Calculated properties

formula, case, functional, remark, result
the reaction cyclo[C(CHCH3)CHCHCHCH]* + O* → cyclo[C(CHCH2)CHCHCHCH]* + OH* on Mo(110), -, RPBE//rev-vdW-DF2, not checked against measurements, reaction energy for separately adsorbed reactants and products 0.44 eV
Al(C2H5)2F* → Al(C2H5)2* + F* on Al/Ni-terminated NiAl(110), -, r2SCAN+rVV10//rev-vdW-DF2, this method puts whole depositions too far uphill, reaction energy for separately adsorbed reactants and products 0.63 eV
the reaction NO* → N* + O* on Si-terminated NiSi2(111), -, r2SCAN+rVV10//rev-vdW-DF2, not checked against measurements; the surface itself rearranges, reaction energy for separately adsorbed reactants and products -1.30 eV
conversion of adsorbed CH3C(CH)O and adsorbed oxygen into adsorbed CH3C(C)O and adsorbed OH on Cu(111), -, RPBE//rev-vdW-DF2, not checked against measurements, reaction energy for separately adsorbed reactants and products 0.28 eV
"CHNH2_ad → CNH2_ad + H_ad on δ-Ni2Si (100) (Ni-terminated, axes b < a < c)", -, rev-vdW-DF2, not checked against measurements, reaction energy for separately adsorbed reactants and products 0.37 eV
reaction Rh(C2H5)* → Rh* + C2H5* on Al/Rh-terminated RhAl(110), -, RPBE//rev-vdW-DF2, this method puts whole depositions too far uphill, reaction energy for separately adsorbed reactants and products 0.48 eV
reaction AlH(N(CH3)2)2* → AlH(N(CH3)2)* + N(CH3)2* on Al/Co-terminated CoAl(110), -, r2SCAN+rVV10//rev-vdW-DF2, this method puts whole depositions too far uphill; the slab's lower magnetic state isn't used, reaction energy for separately adsorbed reactants and products 0.03 eV
amorphous SiO2 with 4.1 OH per nm², "reaction OH* + ethanedithiol → C2H5S2* + H2O (ethanedithiol = 1,2-ethanedithiol), 1.45 nm² cell", ωB97M-V//r2SCAN+rVV10, not checked against measurements; one patch of a glass that a learned potential made; the slab has a lower form, "reaction energy to the adsorbed products, relative to the separated reactants -0.17 eV; reaction energy from the separated reactants to the separated products 0.44 eV; reaction energy including product desorption, relative to the separated reactants, with the surface annealed 0.27 eV; reaction energy for desorption of the gaseous product 0.61 eV"
SiCl2F* → SiCl2* + F* on Ni/Si-terminated NiSi(111), -, rev-vdW-DF2, not checked against measurements, reaction energy for separately adsorbed reactants and products -0.46 eV
HfSiO4 (amorphous), "reaction Hf-O + H2O → Hf-OH + H-O of one molecule with one Hf-O bond, at a 1.98 Å scissile bond chosen as representative, where the attacked hafnium has 6 O ligands and the leaving oxygen binds 1 Si and 1 Hf at 134° to the bond", rev-vdW-DF2 on r2SCAN+rVV10 geometries, the same calculation in r2SCAN+rVV10 missed its lab check on reaction energies; a learned potential made the glass; other bonds change too; the search is unsure in glasses with a metal; the attacked bond doesn't fully break, "ΔrE relative to the infinitely separated molecule and glass, negative if exoergic 0.06 eV"
otherwise hydrogen-covered silicon (001)-(2×1) surface with SB steps in the nonrebonded configuration, "reaction CH3* + H* → CH4(g) (recombinative desorption) at two neighbouring atoms of a step's edge (Ge-CH3 and Ge-H), 4.73 nm² slab cell", rev-vdW-DF2//r2SCAN+rVV10, "not checked against measurements; a state with two lone dangling bonds may have a lower, spin-polarized form; its electronic state is in doubt", "reaction energy including product desorption 1.20 eV; ΔEr to the adsorbed product state, prior to desorption 1.06 eV; energy cost of desorbing the gaseous product from the surface 0.14 eV"
fragmentation of adsorbed SiBr3N(CH3)2 into N(CH3)2 and SiBr3 adspecies on Si-terminated t-WSi2(112), -, optB88-vdW//rev-vdW-DF2, not checked against measurements, reaction energy for separately adsorbed reactants and products -1.09 eV
NH3_ads + Cl_ads → NH2_ads + HCl_ads over IrSi(011) with Si termination (cell axes b < a < c), -, RPBE//rev-vdW-DF2, not checked against measurements, reaction energy for separately adsorbed reactants and products 1.33 eV
the reaction Si2H6* + Cl* → SiH3SiH2* + HCl* on Si-terminated hexagonal MoSi2(10-11), -, rev-vdW-DF2, not checked against measurements; a bond is so stretched that an adsorbate may be little more than its pieces, reaction energy for separately adsorbed reactants and products 0.36 eV
fluorine transfer from adsorbed Al(CH3CH(CH2)CH3)F to the Al-terminated RuAl(100) surface leaving adsorbed Al(CH3CH(CH2)CH3), -, rev-vdW-DF2, this method puts whole depositions too far uphill, reaction energy for separately adsorbed reactants and products 0.65 eV
the reaction Rh(EtCp)* + O* → Rh* + cyclo[C(CH2CH3)(O)CHCHCHCH]* on Rh(111), -, optB88-vdW//rev-vdW-DF2, this method puts whole depositions too far uphill, reaction energy for separately adsorbed reactants and products 1.25 eV
ScCp2Cl* + AlH2* → ScCp2* + AlH2Cl* on the Al/Sc-terminated Al3Sc(111) surface, -, r2SCAN+rVV10//rev-vdW-DF2, this method puts whole depositions too far uphill, reaction energy for separately adsorbed reactants and products 0.29 eV
amorphous MgSiO3, "reaction Mg-O + H2O → Mg-OH + H-O of one molecule with one Mg-O bond, at one 1.97 Å bond picked for a low transition state and for a low product, with the attacked Mg bonded to 4 O, and the leaving O to 1 Si and 2 Mg at angles of 91° and 141° to the bond", PBE0-D3(BJ) on r2SCAN+rVV10 geometries, the same calculation in r2SCAN+rVV10 missed its lab check on reaction energies; a learned potential made the glass; other bonds change too; the search is unsure in glasses with a metal; the attacked bond doesn't fully break, "ΔrE relative to the infinitely separated molecule and glass, negative if exoergic -1.13 eV"
pristine W(110), "reaction HfCl4 → HfCl3* + Cl* at a full inhibitor layer of CF3COOH (bound by CF3COOH → C2OF3* + O* + ½ H2; 3.4 per nm²), less one molecule per cell,, lateral cell area: 1.48 nm²", rev-vdW-DF2//r2SCAN+rVV10, not checked against measurements, "reaction energy to the adsorbed products, relative to the separated reactants -1.76 eV"
pristine Ru(0001), "reaction HfCp(NMe2)3 → C11H22HfN3* + H* (by C-H scission; HfCp(NMe2)3 = (cyclopentadienyl)tris(dimethylamido)hafnium), lateral cell area: 1.01 nm²", rev-vdW-DF2//r2SCAN+rVV10, not checked against measurements, "reaction energy to the adsorbed products, relative to the separated reactants -3.27 eV"
H-covered 4H-SiC(0001), "reaction H* + H* → H2(g) (recombinative desorption) at two neighbouring top atoms (Si-H and Si-H), 0.98 nm² cell", rev-vdW-DF2//r2SCAN+rVV10, not checked against measurements; a structure isn't fully relaxed; its electronic state is in doubt, "ΔEr to the adsorbed product state, prior to desorption 3.09 eV; energy cost of desorbing the gaseous product from the surface 0.04 eV"
clean TiN(100), "reaction Ru(PhEt)(Et-chd) → Ru(PhEt)* + Et-chd* (Ru(PhEt)(Et-chd) = (1-ethyl-1,4-cyclohexadiene)(ethylbenzene)ruthenium), lateral cell area: 1.16 nm²", rev-vdW-DF2//r2SCAN+rVV10, not checked against measurements; other bonds change too, "reaction energy to the adsorbed products, relative to the separated reactants -1.82 eV"
HfO2 (amorphous), "reaction Hf-O + HBr → Hf-Br + H-O of one molecule with one Hf-O bond, lowest located in a site search for this bond type", PBE0-D3(BJ) on r2SCAN+rVV10 geometries, the same calculation in r2SCAN+rVV10 missed its lab check on reaction energies; a learned potential made the glass; the search is unsure in glasses with a metal, "ΔrE relative to the infinitely separated molecule and glass, negative if exoergic -0.51 eV"
cyclo[C(CHCH2)CHCHCHCH]* → cyclo[C(CCH2)CHCHCHCH]* + H* on Al/Ir-terminated IrAl(110), -, r2SCAN+rVV10//rev-vdW-DF2, not checked against measurements, reaction energy for separately adsorbed reactants and products 0.39 eV
the reaction Ta(NH3)I4* → Ta(NH2)(HI)I3* on N-terminated ε-TaN(10-11), -, rev-vdW-DF2, this method puts whole depositions too far uphill, reaction energy for separately adsorbed reactants and products 1.19 eV
Ge(001)-(2×1) with no spectator adsorbates around the reaction site, "reaction SiH2Cl* → SiHCl* + H* (decomposition of an adsorbed fragment; the group's H moves to a surface Ge atom that is bonded to its site, and its Si atom bonds to a surface Ge atom that is bonded to its site) at neighbouring atoms of two dimers in one row (Ge-SiH2Cl and Ge-Cl), 2.56 nm² slab cell", RPBE//r2SCAN+rVV10, "not checked against measurements; a state with two lone dangling bonds may have a lower, spin-polarized form", reaction energy (ΔE_rxn) 0.56 eV
"NH2/NH-terminated a-Si3N4 (4.3 NH2 nm⁻², 4.3 NH nm⁻²)", "etch step (*N)2SiF2 + HCl(g) → (*N)SiClF2 + *NH (HCl breaking the Si-N back bond; once the site has reacted with 1 HF), Si site with initial bond lengths Si-F 1.59, 1.61 Å and Si-N 1.73, 1.75 Å, breaking the 1.73 Å bond, 1.16 nm² cell", RPBE//r2SCAN+rVV10, "not checked against measurements; its edge-sharing tetrahedra may be unusually reactive; one patch of a glass that a learned potential made; one site of one small amorphous model; the surface is metastable, as it has a lower form", reaction energy from separated reactants to product 1.44 eV
conversion of adsorbed CH3C and adsorbed oxygen into adsorbed CH2C and adsorbed OH on Pt(111), -, r2SCAN+rVV10//rev-vdW-DF2, not checked against measurements, reaction energy for separately adsorbed reactants and products 0.32 eV
cyclo[C(CHC)CCHCHCH]* + O* → cyclo[C(CHC)CCCHCH]* + OH* on Ir(111), -, rev-vdW-DF2, not checked against measurements, reaction energy for separately adsorbed reactants and products 0.72 eV
reaction Ti(Cp)* → Ti(cyclo[CCHCHCHCH])* + H* on Si/Ti-terminated C54-TiSi2(131) (axes a < b < c), -, rev-vdW-DF2, this method puts whole depositions too far uphill, reaction energy for separately adsorbed reactants and products 0.33 eV
dissociation of Ti(CH3CH(CH3)O)* into Ti* and CH3CH(CH3)O* on Al-terminated Al3Ti(110), -, RPBE//rev-vdW-DF2, this method puts whole depositions too far uphill, reaction energy for separately adsorbed reactants and products 0.97 eV
reaction MoCl4* + SiH3* → MoCl3* + SiH3Cl* on the Si-terminated Mo3Si(110) surface, -, optB88-vdW//rev-vdW-DF2, this method puts whole depositions too far uphill, reaction energy for separately adsorbed reactants and products -0.53 eV